[DFT-PBEsol] Zr6GeSb2 [P31m, no. 157], neutral Sb vacancy (V_Sb), supercell size: 27 atoms, reference: pure elements: E_form = 4.2 eV